Relaxed structures from a DFT study of Rh on Ir's site at the 1/2⟨110⟩ 60° dislocation in Ir (Fm-3m)

They can include metastable forms and reference structures, such as a clean host or a free molecule. Learned potentials proposed many of the starting structures, and made any amorphous part.

The defect in the dipole's cell (Ir629Rh), relaxed in PBEsol with the first 423 atoms held:
630
Lattice="41.2196 0 -0.6772 1.2199 26.5685 0.7014 0 0 8.1259" pbc="T T T"
Ir 29.19 1.041 -0.292
Ir 24.336 1.26 -0.314
Ir 35.643 3.057 -0.193
Ir 30.854 3.17 -0.224
Ir 26.027 3.374 -0.24
Ir 32.51 5.323 -0.163
Ir 27.737 5.492 -0.171
Ir 22.82 5.698 -0.175
Ir 40.429 3.069 -0.131
Ir 37.247 5.254 -0.142
Ir 34.148 7.5 -0.118
Ir 38.822 7.468 -0.115
Ir 29.502 7.641 -0.119
Ir 24.94 7.872 -0.109
Ir 20.484 8.04 -0.073
Ir 26.536 10.019 -0.053
Ir 16.011 7.983 0.024
Ir 21.998 10.23 -0.01
Ir 28.119 12.183 -0.007
Ir 23.564 12.403 0.025
Ir 17.475 10.246 0.074
Ir 19.005 12.484 0.07
Ir 25.146 14.57 0.064
Ir 15.953 14.682 0.139
Ir 20.551 14.695 0.09
Ir 22.118 16.889 0.12
Ir 12.946 10.178 0.213
Ir 14.444 12.432 0.158
Ir 11.351 14.57 0.23
Ir 23.715 19.074 0.159
Ir 25.382 21.24 0.206
Ir 11.497 7.925 0.259
Ir 9.859 12.287 0.304
Ir 27.056 23.379 0.269
Ir 28.732 25.497 0.338
Ir 23.893 25.694 0.313
Ir 8.376 9.992 0.387
Ir 5.27 12.09 0.448
Ir 6.76 14.384 0.36
Ir 2.274 7.549 0.544
Ir 6.922 7.704 0.468
Ir 3.773 9.811 0.503
Ir 2.463 0.949 0.604
Ir 3.997 3.19 0.607
Ir 0.762 5.301 0.563
Ir 5.506 5.436 0.586
Ir 7.292 1.122 0.678
Ir 8.803 3.365 0.669
Ir 10.305 5.602 0.677
Ir 12.145 1.304 0.775
Ir 17.028 1.386 0.948
Ir 13.699 3.519 0.879
Ir 21.9 1.357 1.022
Ir 18.641 3.585 1.041
Ir 26.766 1.15 1.052
Ir 33.252 3.097 1.143
Ir 28.447 3.265 1.122
Ir 23.597 3.489 1.104
Ir 15.245 5.711 1.092
Ir 38.034 3.048 1.187
Ir 34.88 5.274 1.2
Ir 39.614 5.263 1.228
Ir 30.131 5.398 1.186
Ir 25.317 5.599 1.183
Ir 20.22 5.746 1.175
Ir 36.484 7.469 1.239
Ir 41.159 7.496 1.235
Ir 31.819 7.558 1.235
Ir 27.206 7.746 1.238
Ir 18.258 8.008 1.315
Ir 22.705 7.995 1.259
Ir 28.818 9.905 1.289
Ir 24.265 10.141 1.319
Ir 19.733 10.259 1.379
Ir 25.842 12.299 1.363
Ir 21.284 12.469 1.398
Ir 22.851 14.649 1.43
Ir 6.988 25.452 1.382
Ir 13.752 7.978 1.495
Ir 15.216 10.219 1.49
Ir 16.726 12.467 1.462
Ir 13.652 14.636 1.533
Ir 18.251 14.704 1.465
Ir 24.428 16.827 1.468
Ir 15.171 16.891 1.512
Ir 19.802 16.921 1.481
Ir 12.038 19.034 1.535
Ir 26.037 19 1.513
Ir 16.707 19.131 1.51
Ir 21.382 19.122 1.511
Ir 8.789 21.141 1.481
Ir 13.537 21.285 1.504
Ir 18.272 21.353 1.531
Ir 10.291 23.387 1.456
Ir 15.081 23.522 1.514
Ir 11.82 25.629 1.454
Ir 12.154 12.372 1.579
Ir 9.054 14.484 1.645
Ir 10.546 16.768 1.584
Ir 7.398 18.868 1.626
Ir 23.007 21.306 1.554
Ir 24.653 23.467 1.613
Ir 19.867 23.557 1.579
Ir 16.652 25.742 1.564
Ir 21.483 25.749 1.647
Ir 9.222 7.81 1.74
Ir 10.664 10.097 1.656
Ir 7.565 12.187 1.735
Ir 26.309 25.604 1.682
Ir 6.079 9.893 1.807
Ir 1.602 3.119 1.934
Ir 3.131 5.362 1.928
Ir 4.603 7.618 1.871
Ir 4.875 1.031 1.997
Ir 6.399 3.274 1.99
Ir 7.892 5.521 1.958
Ir 9.719 1.218 2.072
Ir 11.224 3.461 2.081
Ir 14.583 1.353 2.225
Ir 19.468 1.397 2.347
Ir 16.165 3.555 2.34
Ir 12.782 5.647 2.277
Ir 29.19 1.041 2.416
Ir 24.336 1.26 2.395
Ir 21.138 3.581 2.435
Ir 35.643 3.057 2.515
Ir 30.854 3.17 2.485
Ir 26.027 3.374 2.469
Ir 32.51 5.323 2.546
Ir 27.737 5.492 2.538
Ir 17.706 5.741 2.507
Ir 22.82 5.698 2.534
Ir 40.429 3.069 2.577
Ir 37.247 5.254 2.567
Ir 34.148 7.5 2.59
Ir 38.822 7.468 2.594
Ir 29.502 7.641 2.589
Ir 24.94 7.872 2.6
Ir 20.484 8.04 2.636
Ir 16.011 7.983 2.732
Ir 26.536 10.019 2.656
Ir 21.998 10.23 2.698
Ir 28.119 12.183 2.702
Ir 23.564 12.403 2.733
Ir 4.559 25.355 2.693
Ir 17.475 10.246 2.783
Ir 19.005 12.484 2.778
Ir 25.146 14.57 2.772
Ir 15.953 14.682 2.848
Ir 20.551 14.695 2.799
Ir 17.486 16.921 2.847
Ir 22.118 16.889 2.828
Ir 11.166 21.22 2.848
Ir 7.888 23.301 2.78
Ir 12.688 23.464 2.837
Ir 9.407 25.544 2.772
Ir 12.946 10.178 2.922
Ir 14.444 12.432 2.867
Ir 11.351 14.57 2.938
Ir 12.857 16.839 2.896
Ir 9.711 18.96 2.923
Ir 14.371 19.093 2.871
Ir 19.045 19.142 2.863
Ir 23.715 19.074 2.867
Ir 25.382 21.24 2.915
Ir 15.905 21.333 2.87
Ir 20.639 21.343 2.898
Ir 17.475 23.554 2.904
Ir 14.233 25.7 2.857
Ir 11.497 7.925 2.968
Ir 9.859 12.287 3.013
Ir 8.244 16.68 2.993
Ir 27.056 23.379 2.977
Ir 22.258 23.529 2.953
Ir 28.732 25.497 3.046
Ir 23.893 25.694 3.022
Ir 19.07 25.762 2.969
Ir 8.376 9.992 3.096
Ir 6.76 14.384 3.069
Ir 6.922 7.704 3.177
Ir 3.773 9.811 3.212
Ir 5.27 12.09 3.156
Ir 2.463 0.949 3.312
Ir 3.997 3.19 3.316
Ir 0.762 5.301 3.272
Ir 5.506 5.436 3.295
Ir 2.274 7.549 3.253
Ir 7.292 1.122 3.386
Ir 8.803 3.365 3.377
Ir 10.305 5.602 3.386
Ir 12.145 1.304 3.484
Ir 13.699 3.519 3.587
Ir 17.028 1.386 3.657
Ir 21.9 1.357 3.731
Ir 18.641 3.585 3.749
Ir 26.766 1.15 3.761
Ir 28.447 3.265 3.831
Ir 23.597 3.489 3.813
Ir 15.245 5.711 3.801
Ir 38.034 3.048 3.895
Ir 33.252 3.097 3.852
Ir 34.88 5.274 3.908
Ir 39.614 5.263 3.937
Ir 30.131 5.398 3.894
Ir 25.317 5.599 3.892
Ir 20.22 5.746 3.883
Ir 36.484 7.469 3.947
Ir 41.159 7.496 3.944
Ir 31.819 7.558 3.943
Ir 27.206 7.746 3.947
Ir 18.258 8.008 4.023
Ir 22.705 7.995 3.968
Ir 28.818 9.905 3.998
Ir 24.265 10.141 4.028
Ir 19.733 10.259 4.088
Ir 25.842 12.299 4.071
Ir 21.284 12.469 4.106
Ir 22.851 14.649 4.139
Ir 6.988 25.452 4.091
Ir 13.752 7.978 4.203
Ir 15.216 10.219 4.199
Ir 16.726 12.467 4.17
Ir 13.652 14.636 4.241
Ir 18.251 14.704 4.174
Ir 24.428 16.827 4.177
Ir 15.171 16.891 4.221
Ir 19.802 16.921 4.19
Ir 12.038 19.034 4.244
Ir 26.037 19 4.222
Ir 16.707 19.132 4.218
Ir 21.382 19.122 4.219
Ir 8.789 21.141 4.19
Ir 13.537 21.285 4.213
Ir 18.272 21.353 4.239
Ir 10.291 23.387 4.164
Ir 15.081 23.522 4.222
Ir 11.82 25.629 4.163
Ir 12.154 12.372 4.288
Ir 10.546 16.768 4.292
Ir 7.398 18.868 4.335
Ir 23.007 21.306 4.263
Ir 24.653 23.467 4.322
Ir 19.867 23.557 4.287
Ir 16.652 25.742 4.273
Ir 9.222 7.81 4.449
Ir 10.664 10.097 4.365
Ir 7.565 12.187 4.444
Ir 9.054 14.484 4.353
Ir 26.309 25.604 4.39
Ir 21.483 25.749 4.355
Ir 6.079 9.893 4.516
Ir 1.602 3.119 4.642
Ir 3.131 5.362 4.637
Ir 4.603 7.618 4.579
Ir 4.875 1.031 4.705
Ir 6.399 3.274 4.699
Ir 7.892 5.521 4.667
Ir 9.719 1.218 4.78
Ir 11.224 3.461 4.79
Ir 14.583 1.353 4.933
Ir 16.165 3.555 5.048
Ir 12.782 5.647 4.985
Ir 29.19 1.041 5.125
Ir 24.336 1.26 5.103
Ir 19.468 1.397 5.056
Ir 21.138 3.581 5.144
Ir 35.643 3.057 5.224
Ir 30.854 3.17 5.194
Ir 26.027 3.374 5.178
Ir 27.737 5.492 5.246
Ir 17.706 5.741 5.216
Ir 22.82 5.698 5.243
Ir 40.429 3.069 5.286
Ir 32.51 5.323 5.254
Ir 37.247 5.254 5.275
Ir 34.148 7.5 5.299
Ir 38.822 7.468 5.302
Ir 29.502 7.641 5.298
Ir 24.94 7.872 5.308
Ir 20.484 8.04 5.344
Ir 16.011 7.983 5.441
Ir 26.536 10.019 5.365
Ir 21.998 10.23 5.407
Ir 28.119 12.183 5.411
Ir 23.564 12.403 5.442
Ir 4.559 25.355 5.402
Ir 17.475 10.246 5.492
Ir 19.005 12.484 5.487
Ir 25.146 14.57 5.481
Ir 20.551 14.695 5.508
Ir 22.118 16.889 5.537
Ir 7.888 23.301 5.489
Ir 12.688 23.464 5.546
Ir 9.407 25.544 5.481
Ir 12.946 10.178 5.63
Ir 14.444 12.432 5.576
Ir 11.351 14.57 5.647
Ir 15.953 14.682 5.556
Ir 12.857 16.839 5.605
Ir 17.486 16.921 5.556
Ir 9.711 18.96 5.631
Ir 14.371 19.093 5.58
Ir 19.045 19.142 5.572
Ir 23.715 19.074 5.576
Ir 11.166 21.22 5.557
Ir 25.382 21.24 5.623
Ir 15.905 21.333 5.579
Ir 20.639 21.343 5.607
Ir 17.475 23.554 5.613
Ir 14.233 25.7 5.565
Ir 11.497 7.925 5.676
Ir 9.859 12.287 5.722
Ir 8.244 16.68 5.702
Ir 27.056 23.379 5.686
Ir 22.258 23.529 5.662
Ir 23.893 25.694 5.73
Ir 19.07 25.762 5.678
Ir 8.376 9.992 5.804
Ir 6.76 14.384 5.778
Ir 28.732 25.497 5.755
Ir 6.922 7.704 5.885
Ir 3.773 9.811 5.921
Ir 5.27 12.09 5.865
Ir 2.463 0.949 6.021
Ir 3.997 3.19 6.024
Ir 0.762 5.301 5.981
Ir 5.506 5.436 6.003
Ir 2.274 7.549 5.961
Ir 7.292 1.122 6.095
Ir 8.803 3.365 6.086
Ir 10.305 5.602 6.094
Ir 12.145 1.304 6.192
Ir 13.699 3.519 6.296
Ir 17.028 1.386 6.366
Ir 21.9 1.357 6.439
Ir 26.766 1.15 6.47
Ir 28.447 3.265 6.539
Ir 23.597 3.489 6.521
Ir 18.641 3.585 6.458
Ir 15.245 5.711 6.509
Ir 38.034 3.048 6.604
Ir 33.252 3.097 6.561
Ir 34.88 5.274 6.617
Ir 39.614 5.263 6.645
Ir 30.131 5.398 6.603
Ir 25.317 5.599 6.6
Ir 20.22 5.746 6.592
Ir 36.484 7.469 6.656
Ir 41.159 7.496 6.652
Ir 31.819 7.558 6.652
Ir 27.206 7.746 6.655
Ir 18.258 8.008 6.732
Ir 22.705 7.995 6.677
Ir 28.818 9.905 6.707
Ir 24.265 10.141 6.737
Ir 19.733 10.259 6.796
Ir 25.842 12.299 6.78
Ir 21.284 12.469 6.815
Ir 22.851 14.649 6.848
Ir 6.988 25.452 6.799
Ir 13.752 7.978 6.912
Ir 15.216 10.219 6.908
Ir 16.726 12.467 6.879
Ir 18.251 14.704 6.882
Ir 24.428 16.827 6.886
Ir 15.171 16.891 6.929
Ir 19.802 16.921 6.899
Ir 26.037 19 6.931
Ir 16.707 19.132 6.927
Ir 21.382 19.122 6.928
Ir 8.789 21.141 6.899
Ir 13.537 21.285 6.922
Ir 18.272 21.353 6.948
Ir 10.291 23.387 6.873
Ir 15.081 23.522 6.931
Ir 11.82 25.629 6.871
Ir 12.154 12.372 6.997
Ir 13.652 14.636 6.95
Ir 10.546 16.768 7.001
Ir 7.398 18.868 7.043
Ir 12.038 19.034 6.952
Ir 23.007 21.306 6.971
Ir 24.653 23.467 7.03
Ir 19.867 23.557 6.996
Ir 16.652 25.742 6.982
Ir 10.664 10.097 7.074
Ir 9.054 14.484 7.062
Ir 26.309 25.604 7.099
Ir 21.483 25.749 7.064
Ir 9.222 7.81 7.158
Ir 6.079 9.893 7.224
Ir 7.565 12.187 7.153
Ir 3.131 5.362 7.346
Ir 4.603 7.618 7.288
Ir 4.875 1.031 7.414
Ir 1.602 3.119 7.351
Ir 6.399 3.274 7.407
Ir 7.892 5.521 7.376
Ir 9.719 1.218 7.489
Ir 11.224 3.461 7.498
Ir 14.583 1.353 7.642
Ir 12.782 5.647 7.694
Ir 19.468 1.397 7.765
Ir 16.165 3.555 7.757
Ir 21.138 3.581 7.852
Ir 17.706 5.741 7.925
Ir 4.559 25.355 8.11
Ir 7.888 23.301 8.198
Ir 9.407 25.544 8.19
Ir 12.857 16.839 8.313
Ir 17.486 16.921 8.265
Ir 9.711 18.96 8.34
Ir 14.371 19.093 8.289
Ir 19.045 19.142 8.28
Ir 11.166 21.22 8.266
Ir 15.905 21.333 8.287
Ir 20.639 21.343 8.316
Ir 12.688 23.464 8.254
Ir 17.475 23.554 8.321
Ir 14.233 25.7 8.274
Ir 8.244 16.68 8.411
Ir 22.258 23.529 8.371
Ir 19.07 25.762 8.387
Ir 34.02 0.873 -0.261
Ir 38.848 0.854 -0.191
Ir 35.734 9.693 -0.085
Ir 40.366 9.702 -0.111
Ir 31.114 9.809 -0.073
Ir 37.292 11.902 -0.064
Ir 38.823 14.132 -0.053
Ir 40.335 16.381 -0.074
Ir 41.801 18.629 -0.055
Ir 32.693 11.985 -0.032
Ir 34.267 14.158 0.003
Ir 29.71 14.352 0.037
Ir 35.823 16.346 0.027
Ir 31.29 16.511 0.081
Ir 26.728 16.741 0.108
Rh 37.311 18.581 0.091
Ir 32.868 18.653 0.139
Ir 28.342 18.903 0.157
Ir 35.225 20.869 0.216
Ir 30.177 21.048 0.21
Ir 40.227 20.876 0.267
Ir 36.831 23.013 0.338
Ir 31.898 23.159 0.285
Ir 3.663 16.477 0.445
Ir 38.462 25.214 0.426
Ir 33.595 25.28 0.364
Ir 2.171 14.211 0.516
Ir 41.777 23.07 0.463
Ir 0.67 11.952 0.553
Ir 36.431 0.846 1.12
Ir 31.609 0.942 1.074
Ir 33.42 9.738 1.276
Ir 38.051 9.682 1.259
Ir 34.991 11.924 1.308
Ir 39.59 11.913 1.265
Ir 30.401 12.073 1.334
Ir 36.545 14.123 1.334
Ir 41.103 14.16 1.254
Ir 38.08 16.353 1.338
Ir 3.973 20.985 1.347
Ir 2.13 25.277 1.272
Ir 31.987 14.24 1.375
Ir 27.431 14.467 1.405
Ir 33.559 16.405 1.413
Ir 39.541 18.615 1.394
Ir 5.482 23.21 1.39
Ir 29.015 16.633 1.452
Ir 35.094 18.574 1.473
Ir 30.621 18.786 1.506
Ir 32.637 20.94 1.567
Ir 37.769 20.861 1.587
Ir 27.77 21.152 1.564
Ir 29.471 23.274 1.63
Ir 5.95 16.578 1.71
Ir 39.316 23.041 1.739
Ir 34.342 23.051 1.658
Ir 36.027 25.219 1.744
Ir 31.159 25.386 1.703
Ir 4.466 14.287 1.794
Ir 40.907 25.24 1.844
Ir 0.049 0.886 1.905
Ir 1.461 9.747 1.895
Ir 2.971 12.011 1.86
Ir 1.384 16.41 1.886
Ir 2.838 18.653 1.851
Ir 34.02 0.874 2.447
Ir 1.477 20.936 2.421
Ir 38.848 0.854 2.517
Ir 35.734 9.694 2.624
Ir 40.366 9.702 2.598
Ir 31.114 9.81 2.636
Ir 37.292 11.901 2.645
Ir 40.339 16.379 2.634
Ir 41.8 18.627 2.65
Ir 32.693 11.984 2.676
Ir 38.824 14.134 2.654
Ir 34.266 14.158 2.712
Ir 29.71 14.351 2.745
Ir 35.825 16.356 2.733
Ir 3.047 23.114 2.667
Ir 31.29 16.511 2.79
Ir 26.728 16.741 2.816
Ir 32.868 18.649 2.844
Ir 37.307 18.588 2.811
Ir 6.395 21.055 2.809
Ir 28.342 18.903 2.866
Ir 35.222 20.872 2.925
Ir 30.176 21.048 2.919
Ir 40.236 20.882 2.976
Ir 36.832 23.016 3.047
Ir 31.898 23.159 2.993
Ir 5.105 18.755 3.078
Ir 38.462 25.214 3.135
Ir 33.594 25.281 3.073
Ir 2.171 14.211 3.225
Ir 3.663 16.477 3.153
Ir 41.779 23.072 3.172
Ir 0.671 11.952 3.261
Ir 36.431 0.846 3.828
Ir 31.609 0.942 3.783
Ir 33.42 9.737 3.984
Ir 38.051 9.682 3.968
Ir 34.992 11.925 4.017
Ir 39.589 11.917 3.974
Ir 30.401 12.073 4.043
Ir 36.545 14.123 4.043
Ir 41.104 14.16 3.963
Ir 38.083 16.354 4.045
Ir 2.131 25.277 3.981
Ir 31.987 14.24 4.084
Ir 27.432 14.467 4.114
Ir 33.558 16.403 4.122
Ir 39.549 18.619 4.103
Ir 3.972 20.984 4.055
Ir 5.482 23.21 4.099
Ir 29.016 16.633 4.16
Ir 35.085 18.574 4.186
Ir 30.625 18.786 4.215
Ir 32.637 20.938 4.274
Ir 37.771 20.861 4.299
Ir 27.77 21.152 4.273
Ir 29.471 23.274 4.339
Ir 5.949 16.578 4.419
Ir 34.341 23.05 4.366
Ir 39.318 23.042 4.447
Ir 31.159 25.386 4.411
Ir 4.466 14.287 4.503
Ir 36.027 25.218 4.453
Ir 0.049 0.886 4.613
Ir 1.461 9.748 4.604
Ir 2.971 12.011 4.569
Ir 1.384 16.411 4.595
Ir 2.835 18.653 4.56
Ir 40.908 25.241 4.553
Ir 1.476 20.936 5.129
Ir 34.02 0.874 5.156
Ir 38.849 0.855 5.226
Ir 35.734 9.694 5.332
Ir 40.366 9.702 5.307
Ir 31.114 9.81 5.345
Ir 40.34 16.379 5.343
Ir 37.292 11.901 5.353
Ir 32.692 11.983 5.385
Ir 38.824 14.132 5.363
Ir 34.266 14.157 5.42
Ir 35.824 16.355 5.449
Ir 41.801 18.629 5.365
Ir 3.046 23.114 5.376
Ir 29.71 14.352 5.454
Ir 31.29 16.511 5.499
Ir 26.728 16.741 5.525
Ir 37.311 18.578 5.499
Ir 6.395 21.055 5.517
Ir 32.868 18.651 5.562
Ir 28.342 18.903 5.574
Ir 35.226 20.873 5.636
Ir 30.177 21.049 5.628
Ir 40.232 20.881 5.686
Ir 31.898 23.159 5.702
Ir 5.104 18.755 5.787
Ir 36.834 23.018 5.755
Ir 38.463 25.215 5.844
Ir 33.595 25.281 5.781
Ir 2.171 14.211 5.933
Ir 3.663 16.477 5.862
Ir 41.778 23.072 5.881
Ir 0.67 11.952 5.97
Ir 36.431 0.846 6.537
Ir 31.608 0.942 6.492
Ir 33.42 9.737 6.693
Ir 38.051 9.683 6.677
Ir 34.992 11.924 6.725
Ir 39.59 11.913 6.682
Ir 41.103 14.16 6.672
Ir 2.131 25.277 6.69
Ir 30.401 12.074 6.752
Ir 36.546 14.123 6.751
Ir 31.987 14.24 6.792
Ir 27.431 14.467 6.823
Ir 33.559 16.404 6.831
Ir 38.082 16.351 6.753
Ir 39.543 18.618 6.816
Ir 3.973 20.985 6.764
Ir 5.482 23.21 6.808
Ir 29.015 16.633 6.868
Ir 35.096 18.572 6.895
Ir 30.621 18.786 6.923
Ir 32.638 20.94 6.983
Ir 37.761 20.86 7.009
Ir 27.77 21.152 6.981
Ir 29.471 23.274 7.048
Ir 5.95 16.578 7.128
Ir 34.342 23.051 7.075
Ir 31.159 25.386 7.12
Ir 4.465 14.287 7.211
Ir 39.314 23.04 7.155
Ir 36.027 25.219 7.162
Ir 0.049 0.886 7.322
Ir 1.461 9.747 7.312
Ir 2.971 12.011 7.277
Ir 1.384 16.41 7.304
Ir 2.837 18.653 7.268
Ir 40.906 25.239 7.262
Ir 1.475 20.936 7.837
Ir 3.046 23.113 8.085
Ir 6.395 21.055 8.226
Ir 5.104 18.755 8.496
